Computed values

compound; symmetry; case; theory; result
monoclinic Co4 Ni8 Pt1(1 0 0) surface; C2/m, #12; 3.9 Å film; PBEsol+DMFT; "largest lasting moment of a d shell in the paramagnet 1.701 μB; largest instantaneous moment of a d shell 1.906 μB; mass enhancement of the quasiparticles 4.890"
monoclinic Ba1 Mg2 Mn1 Se4; P2₁/m, #11; neutral selenium-site vacancy (next to 4 Mg), 32-atom cell; PBEsol+DMFT; "largest lasting moment of a d shell in the paramagnet 4.691 μB; largest instantaneous moment of a d shell 4.725 μB"
MnCoPtNi6; Cm; -; PBEsol+DMFT; "largest lasting moment of a d shell in the paramagnet 3.421 μB; largest instantaneous moment of a d shell 3.612 μB"
CsCl-type CoFe; -; osmium on the iron site, 1 in 16; PBEsol+DMFT; "largest lasting moment of a d shell in the paramagnet 2.441 μB; largest instantaneous moment of a d shell 2.699 μB"
VPt3; Pm-3m; -; PBEsol+DMFT; "largest lasting moment of a d shell in the paramagnet 1.366 μB; largest instantaneous moment of a d shell 2.221 μB"
BaPdInSn2; -; (100) film, about 10 Å thick (on the ordered crystal's own axes), with Ga for the outermost In; PBEsol+DMFT; "largest lasting moment of a d shell in the paramagnet 0.013 μB; largest instantaneous moment of a d shell 0.647 μB; mass enhancement of the quasiparticles 1.002"
cubic Al3 Fe2 Si1; Fd3̄m, #227; tin on the iron site, 1 in 8; PBEsol+DMFT; "largest lasting moment of a d shell in the paramagnet 0.209 μB; largest instantaneous moment of a d shell 1.652 μB"
ScMnCo2C; P2/m; neutral C vacancy, 30-atom cell; PBEsol+DMFT; "largest lasting moment of a d shell in the paramagnet 2.392 μB; largest instantaneous moment of a d shell 2.860 μB"
PtPd8Sn2; -; (001) film, about 12 Å thick (on the ordered crystal's own axes); PBEsol+DMFT; "largest lasting moment of a d shell in the paramagnet 0.069 μB; largest instantaneous moment of a d shell 0.684 μB; mass enhancement of the quasiparticles 1.049"
monoclinic Hf2 Te6 V1; C2/m, #12; -; PBEsol+DMFT; "largest lasting moment of a d shell in the paramagnet 1.851 μB; largest instantaneous moment of a d shell 2.434 μB; mass enhancement of the quasiparticles 2.637"
Fe; -; (0001) slab, about 8 Å thick, with Ni for the outermost Fe; PBEsol+DMFT; "largest lasting moment of a d shell in the paramagnet 1.623 μB; largest instantaneous moment of a d shell 2.282 μB"
orthorhombic B2 Fe4 Mn1 P1; Fmmm, #69; chlorine on the phosphorus site, 1 in 4; PBEsol+DMFT; "largest lasting moment of a d shell in the paramagnet 1.819 μB; largest instantaneous moment of a d shell 2.520 μB"
MgVO3; Cmcm; Au substituting for V, 16.7% Au; PBEsol+DMFT; "largest lasting moment of a d shell in the paramagnet 1.015 μB; largest instantaneous moment of a d shell 1.625 μB"
orthorhombic Ru1 Sn1; Cmmm, #65; -; PBEsol+DMFT; "largest lasting moment of a d shell in the paramagnet 0.367 μB; largest instantaneous moment of a d shell 1.500 μB; mass enhancement of the quasiparticles 1.429"
L12 TiCo₃; -; platinum on the cobalt site, 1 in 24; PBEsol+DMFT; largest lasting moment of a d shell in the paramagnet 0.343 μB
PtNi5Se8; I-4m2; neutral Ni vacancy (6-fold site), 28-atom cell; PBEsol+DMFT; "largest lasting moment of a d shell in the paramagnet 0.135 μB; largest instantaneous moment of a d shell 1.093 μB"
rhombohedral Cr1 F6 Mo1; R3̄, #148; bismuth on the molybdenum site, 1 in 4; PBEsol+DMFT; "largest lasting moment of a d shell in the paramagnet 2.936 μB; largest instantaneous moment of a d shell 3.011 μB"
quaternary Heusler CrFeCoGe; -; -; PBEsol+DMFT; "largest lasting moment of a d shell in the paramagnet 2.249 μB; largest instantaneous moment of a d shell 2.813 μB"
tetragonal Co3 Ta1; I4/mmm, #139; -; PBEsol+DMFT; "largest lasting moment of a d shell in the paramagnet 0.437 μB; largest instantaneous moment of a d shell 1.491 μB"
Ni5Zn2As; I4/mmm; (100) surface, 3.6 Å film; PBEsol+DMFT; "largest lasting moment of a d shell in the paramagnet 0.241 μB; largest instantaneous moment of a d shell 1.000 μB; mass enhancement of the quasiparticles 1.775"
tetragonal Fe2 O3 Pr2 Se2(1 0 0) surface; I4/mmm, #139; 3.9 Å film; PBEsol+DMFT; "largest lasting moment of a d shell in the paramagnet 3.782 μB; largest instantaneous moment of a d shell 3.819 μB"
tetragonal Mn1 Si1 Ta4; P4/mcc, #124; -; PBEsol+DMFT; "largest lasting moment of a d shell in the paramagnet 0.601 μB; largest instantaneous moment of a d shell 2.038 μB; mass enhancement of the quasiparticles 1.196"
Ta4TiC5; Immm; -; PBEsol+DMFT; "largest lasting moment of a d shell in the paramagnet 0.055 μB; largest instantaneous moment of a d shell 1.512 μB; mass enhancement of the quasiparticles 1.019"
cubic Co1 Ge1 Mn1 Ti1; F4̄3m, #216; -; PBEsol+DMFT; "largest lasting moment of a d shell in the paramagnet 0.086 μB; largest instantaneous moment of a d shell 1.783 μB"
tetragonal Co2 Ga1 Hf2 In1 Ir2; P4̄m2, #115; -; PBEsol+DMFT; "largest lasting moment of a d shell in the paramagnet 0.788 μB; largest instantaneous moment of a d shell 1.548 μB"
Cr3Si-type Nb₃Pt; -; -; PBEsol+DMFT; "largest lasting moment of a d shell in the paramagnet 0.135 μB; largest instantaneous moment of a d shell 1.737 μB; mass enhancement of the quasiparticles 1.126"
tetragonal Ca6 O8 V1; I4/mmm, #139; -; PBEsol+DMFT; "largest lasting moment of a d shell in the paramagnet 1.005 μB; largest instantaneous moment of a d shell 1.528 μB"
hexagonal La4 Mn1 O1 Se6; P6₃mc, #186; sulfur on the selenium site (5-fold site), 1 in 12; PBEsol+DMFT; "largest lasting moment of a d shell in the paramagnet 4.767 μB; largest instantaneous moment of a d shell 4.793 μB"
Ru7Co; P-6m2; Fe substituting for Ru (site 4 of 4), 3.57% Fe; PBEsol+DMFT; "largest lasting moment of a d shell in the paramagnet 0.876 μB; largest instantaneous moment of a d shell 2.082 μB"
cubic Fe1 Pd1 Rh1 Zn1; F4̄3m, #216; -; PBEsol+DMFT; "largest lasting moment of a d shell in the paramagnet 2.904 μB; largest instantaneous moment of a d shell 3.024 μB"
tetragonal In4 Ni15 Sn1; P4/mmm, #123; gallium on the indium site (site 2 of 2), 25% Ga; PBEsol+DMFT; "largest lasting moment of a d shell in the paramagnet 0.231 μB; largest instantaneous moment of a d shell 1.029 μB"
beta-Mn₃Al₉Si; -; lead on the aluminum site (13-fold site), 1 in 18; PBEsol+DMFT; "largest lasting moment of a d shell in the paramagnet 1.159 μB; largest instantaneous moment of a d shell 2.203 μB"